Simulation summary

[r2SCAN+rVV10 with HSE06 band edges] CsCl-type YbPd(110)/orthorhombic perovskite YScO3(001) (remark: this method failed a lab check: a barrier's change between two metals on one substrate): n-type barrier height = 2.56 eV, p-type barrier height = 3.75 eV
[r2SCAN+rVV10] orthorhombic AlInN2(100) [wurtzite (11-20)]/antifluorite K2Te(110) interface: work of separation = 0.65 J m-2, shortest interatomic distance across the interface = 2.83 Å, interface dipole Δ = 0.76 eV
[r2SCAN+rVV10] monolayer WSeTe stacked on monolayer BiTeI (remark: unreliable, as it has next to no gap): interlayer adhesion energy = 13.46 meV/Å², interlayer separation = 3.824 Å, interface dipole Δ = -0.08 eV
[r2SCAN with HSE06 band edges] largely disordered IrSc deposited on HfSiO4, with 4.5 interfacial O atoms per nm² (remark: a learned potential made the glass; doubtful): p-type barrier height = 4.612 eV
[r2SCAN+rVV10 with HSE06 band edges] trigonal Mg3Sb2(10-11)/C54 RuAl2(001) heterostructure: valence band lineup (Mg3Sb2 measured from RuAl2) = -0.88 eV, conduction band lineup (Mg3Sb2 measured from RuAl2) = -0.95 eV
[r2SCAN+rVV10] Ti(0001) in contact with NiSi(210) (remark: this method failed its lab check): work of separation = 4.16 J m-2, work of adhesion (capped at twice the metal surface energy) = 4.16 J m-2, Young's contact angle = 43 deg
[r2SCAN+rVV10 with HSE06 band edges] orthorhombic In4Se3(100)/trigonal Ge2Sb2Te5(0001) heterostructure: valence band lineup (In4Se3 measured from Ge2Sb2Te5) = 0.19 eV, conduction band lineup (In4Se3 measured from Ge2Sb2Te5) = 0.48 eV
[r2SCAN+rVV10 with HSE06 band edges] monolayer GaS contacted by Ru(11-20) (remark: this method failed a lab check: a barrier's change between two contacts, against spectra): n-type barrier height = 0.896 eV, p-type barrier height = 2.378 eV
[r2SCAN+rVV10 with HSE06 band edges] SiO2(001) [I-42d]/zircon GdVO4(110) heterostructure (remark: 4f levels left out): valence band lineup (SiO2 measured from GdVO4) = 0.02 eV, conduction band lineup (SiO2 measured from GdVO4) = 3.39 eV
[r2SCAN+rVV10] P2/c ScNbO4(110) on Cmc21 BaZnF4(010): work of separation = 0.67 J m-2, shortest interatomic distance across the interface = 2.15 Å, interface dipole Δ = 0.87 eV
[r2SCAN+rVV10] tetragonal Si3Ge(210) [diamond structure (310)]/tetragonal Pb2ZrTiO6(100) [perovskite (110)] interface: work of separation = 1.84 J m-2, shortest interatomic distance across the interface = 1.68 Å, interface dipole Δ = 2.87 eV
[r2SCAN+rVV10] rhombohedral Ti2O3(0001)/InSe(0001) [P6_3/mmc] interface (remark: this method failed a lab check: work of separation): work of separation = 0.41 J m-2
[r2SCAN+rVV10] Ni(001) in contact with MgO(001): interface spacing = 2.35 Å
[r2SCAN with HSE06 band edges] VPd3/SiGe(001) Schottky junction (remark: this method failed its lab check): n-type barrier height = 0.72 eV, p-type barrier height = 0.32 eV
[r2SCAN+rVV10] orthorhombic IrSi(010)/tetragonal ZnSiAs2(101) interface: shortest interatomic distance across the interface = 2.40 Å, interface dipole Δ = 0.34 eV
[r2SCAN+rVV10] body-centered cubic W(110)/rhombohedral KTbS2(0001) interface (remark: this method failed a lab check: work of separation): work of separation = 0.37 J m-2
[a dielectric-dependent hybrid + spin-orbit coupling] β-(AlxGa1−x)2O3 (x = 0.25)/β-Al0.25In0.25Ga1.5O3 heterojunction, pseudomorphic on β-Ga2O3(001) (remark: this method failed a lab check: barrier for holes): valence band lineup (β-Al0.5Ga1.5O3 measured from β-Al0.25In0.25Ga1.5O3) = -0.008 eV
[r2SCAN+rVV10] Pd(001) in contact with Na2O(111) (remark: this method failed a lab check: a work of adhesion's change between two substrates): work of separation = 0.76 J m-2, work of adhesion (capped at twice the metal surface energy) = 0.76 J m-2, Young's contact angle = 129 deg
[r2SCAN+rVV10] tetragonal InGaAs2(112) [zincblende (110)]/tetragonal CuGaTe2(110) heterostructure, coincidence cell 2 (remark: not checked against measurements): valence band lineup (InGaAs2 measured from CuGaTe2) = -0.41 eV, conduction band lineup (InGaAs2 measured from CuGaTe2) = -0.79 eV
[r2SCAN+rVV10] Cmcm ScGe(001) on P4/nmm PaAs2(001): work of separation = 1.35 J m-2, shortest interatomic distance across the interface = 2.50 Å, work function of ScGe minus that of PaAs2 = -0.93 eV
[r2SCAN+rVV10 with HSE06 band edges] orthorhombic NiFe2O4(100) [spinel (110)]/cubic CoAl2O4(110) heterostructure: valence band lineup (NiFe2O4 measured from CoAl2O4) = 0.00 eV, conduction band lineup (NiFe2O4 measured from CoAl2O4) = -2.57 eV
[r2SCAN+rVV10] R3m BaTiO3(11-20) on Pca21 HfO2(110): work of separation = 2.15 J m-2, shortest interatomic distance across the interface = 1.93 Å, interface dipole Δ = 0.36 eV
[r2SCAN+rVV10] cubic YSe(100)/tetragonal SnO(001) interface: shortest interatomic distance across the interface = 3.31 Å, interface dipole Δ = -1.26 eV
[r2SCAN] Hf2Pd/InAlAs2(001) Schottky junction: γ_int = 0.34 J m-2